Simulation summary

Ca1 O8 Pt3 Sr1 (space group R3m) / PBEsol / directional harmonic mean hole mass ⟨1/mh*⟩⁻¹: 2.596 m₀
Li4 Nb1 O6 Sb1 (space group C2) / PBE (remark: doubtful) / directional harmonic mean hole mass ⟨1/mh*⟩⁻¹: 1.674 m₀
In1 N4 Sc3 (space group Pm-3m), ε_biax = -2.4% in the (001) plane / mBJ / directional harmonic mean hole mass ⟨1/mh*⟩⁻¹: 0.572 m₀
Al2 Lu1 O6 Sc1 (space group I-42m) / PBE / directional harmonic mean hole mass ⟨1/mh*⟩⁻¹: 1.157 m₀
ZrSiO4 (space group C2221) / PBE (remark: doubtful) / directional harmonic mean hole mass ⟨1/mh*⟩⁻¹: 3.284 m₀
Ag1 Cl2 K1 (space group P-3m1) / SCAN / directional harmonic mean hole mass ⟨1/mh*⟩⁻¹: 1.581 m₀
Cd1 P2 (space group Pna2₁) / PBEsol / directional harmonic mean hole mass ⟨1/mh*⟩⁻¹: 0.535 m₀
α-GaAsO4 (space group P3121) / RPBE+D3 (remark: doubtful) / directional harmonic mean hole mass ⟨1/mh*⟩⁻¹: 5.956 m₀
Al2 Bi1 La1 O6 (space group R32), ε_biax = -1.5% in the (0001) plane / PBE (remark: doubtful) / directional harmonic mean hole mass ⟨1/mh*⟩⁻¹: 1.991 m₀
Cd1 Se1 Te1 Zn1 (space group R3m) / GLLB-SC / directional harmonic mean hole mass ⟨1/mh*⟩⁻¹: 0.219 m₀
Hf1 O8 Sn1 Ti2 (space group P2) / PBE (remark: doubtful) / directional harmonic mean hole mass ⟨1/mh*⟩⁻¹: 2.699 m₀
Bi1 Na1 O2 (space group R-3m), ε_biax = +3% in the (10-10) plane / PBE (remark: doubtful) / directional harmonic mean hole mass ⟨1/mh*⟩⁻¹: 2.198 m₀
Al1 Ga1 In2 S6 (space group P-6m2) / PBEsol / directional harmonic mean hole mass ⟨1/mh*⟩⁻¹: 0.785 m₀
h-BN, uniaxially strained by -2.4% along [11-20], zero transverse strain / rev-vdW-DF2 (remark: doubtful) / directional harmonic mean hole mass ⟨1/mh*⟩⁻¹: 0.935 m₀
I1 P1 Zn2 (space group P3m1) / PBEsol / directional harmonic mean hole mass ⟨1/mh*⟩⁻¹: 0.243 m₀
Mg1 O5 Zn4 (space group C2/m), ε_[001] = +2.25%, uniaxial / r2SCAN+D4 (remark: doubtful) / directional harmonic mean hole mass ⟨1/mh*⟩⁻¹: 0.899 m₀